- bare Mo(110), reaction Ru(EtCp)2 → Ru(EtCp)* + EtCp* (Ru(EtCp)2 = bis(ethylcyclopentadienyl)ruthenium) at a full inhibitor layer of ethanol (bound by EtOH → C2H5O* + ½ H2; 5.9 per nm²), less one molecule per cell,, 1.54 nm² cell: r2SCAN+rVV10 (remark: not checked against measurements; a product has no bond to the surface, and might desorb; the reference layer relaxed to a lower form) reaction energy (from the separated reactants to the adsorbed products) 0.60 eV
- clean Ru(0001) surface, reaction [C4H7O]* + HfCp(NMe2)3 → NMe2* + [C4H7O]Hf(C5H5)(NMe2)2* (HfCp(NMe2)3 = (cyclopentadienyl)tris(dimethylamido)hafnium) at a full inhibitor layer of butanal (bound by butanal → C4H7O* + ½ H2; 3.8 per nm²), less one molecule per cell,, surface cell area 1.57 nm²: optB88-vdW//r2SCAN+rVV10 (remark: not checked against measurements) reaction energy (from the separated reactants to the adsorbed products) -1.45 eV
- bare TiN(100) slab, reaction Mo(PhEt)2 → Mo(PhEt)* + PhEt* (Mo(PhEt)2 = bis(ethylbenzene)molybdenum) at a full inhibitor layer of acetic acid (bound by AcOH → C2H3O2* + ½ H2; 5.6 per nm²), less one molecule per cell,, surface cell area 1.78 nm²: optB88-vdW//r2SCAN+rVV10 (remark: not checked against measurements) reaction energy (from the separated reactants to the adsorbed products) -1.25 eV
- the reaction Al(N(CH3)2)Cl2* → AlCl2* + N(CH3)2* on Al/Ni-terminated NiAl(110): optB88-vdW//rev-vdW-DF2 (remark: this method puts whole depositions too far uphill) reaction energy (each species adsorbed separately) 0.84 eV
- OH-terminated amorphous SiO₂ (4.1 OH nm⁻²), reaction [C4H7O2]* + Ru(tmm)(CO)3 → [C4H7O2]Ru(tmm)(CO)2* + CO (Ru(tmm)(CO)3 = tricarbonyl(trimethylenemethane)ruthenium) at a full inhibitor layer of butanoic acid (bound by nPrCOOH + OH* → C4H7O2* + H2O; 3.4 per nm²), surface cell area 1.45 nm²: rev-vdW-DF2//r2SCAN+rVV10 (remark: not checked against measurements; one patch of a glass that a learned potential made; the slab has a lower form) reaction energy (from the separated reactants to the adsorbed products) 1.00 eV, reaction energy (from the separated reactants to the separated products) 1.18 eV
- bare W(110), reaction Mo(CO)6 → Mo(CO)5* + CO* at a full inhibitor layer of butyl(dimethylamino)dimethylsilane (bound by SiMe2(nBu)(NMe2) → SiC8H20N* + ½ H2; 2.0 per nm²), less one molecule per cell,, 1.48 nm² cell: optB88-vdW//r2SCAN+rVV10 (remark: not checked against measurements) reaction energy (from the separated reactants to the adsorbed products) -4.69 eV
- surface reaction AlHBr₂* → AlBr₂* + H* on the Al-terminated γ-TiAl(110) surface: optB88-vdW//rev-vdW-DF2 (remark: this method puts whole depositions too far uphill) reaction energy (each species adsorbed separately) -0.42 eV
- loss of H from cyclo[CH₂CHCHCHCHCH](a) to yield C₆H₆(a) + H(a) on Rh(111): RPBE//rev-vdW-DF2 (remark: not checked against measurements) reaction energy (each species adsorbed separately) -0.47 eV